Calculated properties

According to HSE06 hybrid DFT, an O vacancy (V_O) in A-type La2O3 (charge -1, spin 1/2, on the O site with 6 La at a mean 2.73 Å, about C3v symmetry, nucleus: La with 7 O at 2.31 to 2.76 Å, 3.86 Å from the atom with the most spin, mean of 3 alike) (remark: hardly checked against measurements for such a metal; this charge is never the stable one; the defect's images may have set the spin's place; the orbital term is left out, and may be large; the isotropic part lacks core polarization) has a principal ¹³⁹La hyperfine value (smallest in size) of 14.3 MHz, a principal ¹³⁹La hyperfine value (middle in size) of 14.9 MHz and a principal ¹³⁹La hyperfine value (largest in size) of 15.5 MHz.
According to a collision-limit estimate on r²SCAN-D4//PBE0-D3(BJ), the gas-phase reaction ZnMe(CH2tBu) → ZnMe + CH2tBu (remark: not checked against measurements) has a log10 of an upper bound on the high-pressure rate constant in s⁻¹ (200 °C) of -11.1, a log10 of an upper bound on the high-pressure rate constant in s⁻¹ (300 °C) of -5.9 and a log10 of an upper bound on the high-pressure rate constant in s⁻¹ (400 °C) of -2.1.
According to HSE06 on r²SCAN geometries, an In atom (bonded to 5 O at 2.05 to 2.29 Å) in InGaZnO4 in a low-density amorphous state at 5.53 g/cm³ (defect-free, quenched sample 5) (remark: such values missed their lab check, which had only other elements; a learned potential made the glass) has a quadrupole coupling C_Q of ¹¹⁵In of -263 MHz.
According to r²SCAN+rVV10, monoclinic (P21/c) Hf0.5Zr0.5O2 with Te on 6.25% of the cation sites (stress-free, one quasi-random Hf15Zr15Te2O64 cell) has a mean Bader charge of Te of 2.49 e, a mean Bader charge of Hf of 2.72 e, a mean Bader charge of Zr of 2.69 e and a mean Bader charge of O of -1.35 e.